Computed values

Nb4Ni3Rh (Pmmm) | r²SCAN | density 9.353 g/cm³ | mean distance to the nearest neighbour 2.704 Å | lattice constant a 3.838 Å | lattice constant b 3.884 Å | lattice constant c 7.747 Å | mean distance from the Ni site to its 12 nearest neighbours 2.726 Å
monoclinic S$_{2}$Se$_{4}$TaTi$_{2}$ (Cm, monoclinic) | r²SCAN+D3(BJ) | density 5.745 g/cm³ | mean distance to the nearest neighbour 2.484 Å | lattice constant a 6.024 Å | lattice constant b 10.43 Å | lattice constant c 6.042 Å | β of the conventional cell 90.16 °
hexagonal PbPtU (P$\bar{6}$2m, hexagonal) | GGA-PBEsol | density 15.90 g/cm³ | mean distance to the nearest neighbour 2.903 Å | lattice constant a 7.560 Å | lattice constant c 4.053 Å | mean distance from the Pb site to its 4 nearest neighbours 2.830 Å
cubic GaHfPdRu (F$\bar{4}$3m, cubic) | r²SCAN | density 12.10 g/cm³ | mean distance to the nearest neighbour 2.728 Å | lattice constant a 6.300 Å | mean distance from the Ru site to its 8 nearest neighbours 2.728 Å
monoclinic BrDyI (P2$_{1}$/m, monoclinic) | rVV10 | density 5.615 g/cm³ | mean distance to the nearest neighbour 3.031 Å | lattice constant a 6.731 Å | lattice constant b 4.333 Å | lattice constant c 7.491 Å | β of the conventional cell 91.21 °
tetragonal Ge$_{4}$PtS$_{3}$Te$_{2}$ (I4mm, tetragonal) | r²SCAN | density 6.245 g/cm³ | mean distance to the nearest neighbour 2.531 Å | lattice constant a 3.866 Å | mean distance from the Pt site to its 6 nearest neighbours 2.649 Å
Al3B3Sb4As2 (P3m1) | r²SCAN | density 4.756 g/cm³ | mean distance to the nearest neighbour 2.341 Å | lattice constant a 3.922 Å | lattice constant c 19.66 Å | mean distance from the Sb site to its first shell of neighbours 2.442 Å
trigonal Ac$_{2}$H$_{2}$SeTe (P$\bar{3}$m1, trigonal) | HSE | density 7.819 g/cm³ | mean distance to the nearest neighbour 2.771 Å | lattice constant a 4.340 Å | lattice constant c 8.628 Å | mean distance from the H site to its 3 nearest neighbours 2.506 Å